Simulation summary

Calculations on TiAg (space group Imma) with rev-vdW-DF2 yield a calculated band gap Eg of 0.0 eV.

Calculations on W2CoPt2Si4 (space group P3m1) with DFT-PBEsol yield an electronic density of states near the Fermi level (within about 0.2 eV) of 0.500 states/eV per atom.

Calculations on Mn₆Al₂BC (space group R3̄m, no. 166) with PET-OMat-S (machine-learned potential) yield a minimum optical phonon frequency ω_min at the Γ point (imaginary modes negative) of 119.9 cm⁻¹.

With MACE-MPA-0 (machine-learned potential), we obtain for In₂Al₄PSb₅ (space group Cm, no. 8) (-1.2% (001) biaxial strain) an E(ε) − E(0) of 2.871 meV/atom and a direction-averaged in-plane stress σip (positive for tension) of -1.290 GPa.

Calculations on Fe₅Pb (space group Cmmm, no. 65) with SCAN+rVV10 yield a magnetic moment per atom of 2.3 Bohr magnetons per atom.

With DFT-PBEsol, we obtain for double perovskite Ca₃WO₆ (+0.5% (100) biaxial strain) (remark: doubtful) a hole effective mass mh* harmonically averaged over directions of 3.986 m_0.

Calculations on Au₂TiF₆ (space group P3̄1m, no. 162) with DFT-HSE06 yield a calculated min. direct gap of 2.484 eV.

Calculations on BaPd2As2 (space group P4/mmm) (at 3 GPa) with DFT-r2SCAN yield a mean atomic volume of 21 Å³/atom.